Zr4Nb4Ni (space group I4/mmm) by PET-OMat-S (machine-learned potential) (remark: doubtful: the cell and its end members may not have kept one structure) => energy relative to the composition-weighted average of Zr8Ni and Nb8Ni in their I4/mmm forms 123.4 meV/atom